DFT results

Within r2SCAN-D4//ωB97X-D3(BJ), the gas-phase dissociative electron attachment e⁻ + MoCp2(OMe) → MoCp(OMe) + Cp⁻ (remark: not checked against measurements) is found to have a thermodynamic threshold energy at 0 K of 1.41 eV.
the electron-induced cleavage of a free IrI(CO) molecule into neutral IrI, the CO⁺ fragment ion and 2 outgoing electrons was studied in PBE0-D3(BJ)//ωB97X-D3(BJ) (remark: not checked against measurements; a ground state's spin is unsure), where its thermodynamic threshold energy at 0 K equals 16.64 eV.
the gas-phase ion-pair formation e⁻ + Te(NMe2)(OH) → Te(NMe2)⁺ + OH⁻ + e⁻ was studied in B2GP-PLYP-D3(BJ)//ωB97X-D3(BJ) (remark: not checked against measurements), where its thermodynamic threshold energy at 0 K equals 8.34 eV.
the gas-phase ion-pair formation e⁻ + AlMe(dmae) → AlMe⁺ + dmae⁻ + e⁻ (dmae: 2-dimethylaminoethoxo) was studied in PBE0-D3(BJ)//ωB97X-D3(BJ) (remark: not checked against measurements), where its thermodynamic threshold energy at 0 K equals 10.04 eV.
Within ωB97M-V//ωB97X-D3(BJ), the gas-phase dissociative electron attachment e⁻ + AlMe3 → AlMe2 + CH3⁻ (remark: not checked against measurements) is found to have a thermodynamic threshold energy at 0 K of 3.58 eV.
the gas-phase dissociative ionization e⁻ + FeCp(CO) → Fe(CO)⁺ + Cp + 2 e⁻ was studied in r2SCAN-D4//ωB97X-D3(BJ) (remark: not checked against measurements), where its thermodynamic threshold energy at 0 K equals 11.09 eV.
the gas-phase ion-pair formation e⁻ + ZnMe2(NMe3) → ZnMe(NMe3)⁺ + CH3⁻ + e⁻ was studied in ωB97M-V//ωB97X-D3(BJ) (remark: not checked against measurements), where its thermodynamic threshold energy at 0 K equals 7.83 eV.
Within CCSD(T)//ωB97X-D3(BJ), the appearance of Br⁺ from gaseous TaOBr2 under electron impact (co-products: TaOBr + 2 e⁻) (remark: not checked against measurements; a ground state's spin is unsure) is found to have a thermodynamic threshold energy at 0 K of 16.27 eV.
the gas-phase dissociative ionization e⁻ + ZrOI → ZrO + I⁺ + 2 e⁻ was studied in PBE0-D3(BJ)//ωB97X-D3(BJ) (remark: not checked against measurements; includes a large, rough spin-orbit shift; a ground state's spin is unsure), where its thermodynamic threshold energy at 0 K equals 13.87 eV.
the dissociative attachment process e + OsS2 → S + OsS⁻ in the gas phase was studied in B2GP-PLYP-D3(BJ)//ωB97X-D3(BJ) (remark: not checked against measurements), where its thermodynamic threshold energy at 0 K equals 2.98 eV.
the gas-phase ion-pair formation e⁻ + GaCl2(NMe2) → GaCl(NMe2)⁺ + Cl⁻ + e⁻ was studied in ωB97M-V//ωB97X-D3(BJ) (remark: not checked against measurements), where its thermodynamic threshold energy at 0 K equals 7.99 eV.
Within PBE0-D3(BJ)//ωB97X-D3(BJ), e + AsI2 → I + AsI+ + 2e (dissociative ionization, gas phase) (remark: not checked against measurements) is found to have a thermodynamic threshold energy at 0 K of 10.53 eV.
the gas-phase dissociative electron attachment e⁻ + Hf(CF3)(OMe)3 → Hf(OMe)3⁻ + CF3 was studied in B2GP-PLYP-D3(BJ)//ωB97X-D3(BJ) (remark: not checked against measurements), where its thermodynamic threshold energy at 0 K equals 3.15 eV.
Within ωB97M-V//ωB97X-D3(BJ), the gas-phase dissociative ionization e⁻ + SiMe(CF3) → Si(CF3)⁺ (rearranged) + CH3 + 2 e⁻ (remark: not checked against measurements) is found to have a thermodynamic threshold energy at 0 K of 9.73 eV.
Within PBE0-D3(BJ)//ωB97X-D3(BJ), the production of CF3⁻ plus Mg(CF3) by dissociative attachment of a free electron to vapor-phase Mg(CF3)2 (remark: not checked against measurements) is found to have a thermodynamic threshold energy at 0 K of 1.03 eV.
Within r2SCAN-D4//ωB97X-D3(BJ), the gas-phase ion-pair formation e⁻ + BH2(NMe3) → BH(NMe3)⁺ + H⁻ + e⁻ (remark: not checked against measurements) is found to have a thermodynamic threshold energy at 0 K of 9.11 eV.
the gas-phase dissociative electron attachment e⁻ + CuCp(OH) → CuCp⁻ + OH was studied in PBE0-D3(BJ)//ωB97X-D3(BJ) (remark: not checked against measurements; the double hybrid and the other functionals disagree; a structure keeps a stray imaginary mode), where its thermodynamic threshold energy at 0 K equals 2.10 eV.
Within PBE0-D3(BJ)//ωB97X-D3(BJ), the gas-phase dissociative ionization e⁻ + PtBr2 → PtBr⁺ + Br + 2 e⁻ (remark: not checked against measurements) is found to have a thermodynamic threshold energy at 0 K of 12.44 eV.
the gas-phase ion-pair formation e⁻ + AlH(nPr) → AlH⁻ + nPr⁺ (rearranged) + e⁻ was studied in PBE0-D3(BJ)//ωB97X-D3(BJ) (remark: not checked against measurements), where its thermodynamic threshold energy at 0 K equals 8.71 eV.
Within PBE0-D3(BJ)//ωB97X-D3(BJ), the gas-phase dissociative ionization e⁻ + Ni(vtms)(CO)2 → Ni(vtms)(CO)⁺ (rearranged) + CO + 2 e⁻ (vtms: vinyltrimethylsilane) (remark: not checked against measurements; the double hybrid and the other functionals disagree) is found to have a thermodynamic threshold energy at 0 K of 8.15 eV.
the dissociative attachment process e + CHBrI2 → I + CHBrI⁻ in the gas phase was studied in r2SCAN-D4//ωB97X-D3(BJ) (remark: not checked against measurements), where its thermodynamic threshold energy at 0 K equals 0.04 eV.
Within r2SCAN-D4//ωB97X-D3(BJ), the appearance of O⁺ from gaseous SeOF3 under electron impact (co-products: SeF3 + 2 e⁻) (remark: not checked against measurements) is found to have a thermodynamic threshold energy at 0 K of 16.60 eV.
the gas-phase dissociative electron attachment e⁻ + tBu-amd → (CH3)2CNC(CH3)NC(CH3)3 + CH3⁻ (parent molecule: the neutral radical of the N,N'-di-tert-butylacetamidinato ligand) was studied in ωB97M-V//ωB97X-D3(BJ) (remark: not checked against measurements), where its thermodynamic threshold energy at 0 K equals 0.66 eV.
the gas-phase electron-impact dissociative ionization e + Ni(CO)3(N2) → Ni(CO)3⁺ + N2 + 2e was studied in ωB97M-V//ωB97X-D3(BJ) (remark: not checked against measurements; far from the other functionals; the double hybrid and the other functionals disagree), where its thermodynamic threshold energy at 0 K equals 7.75 eV.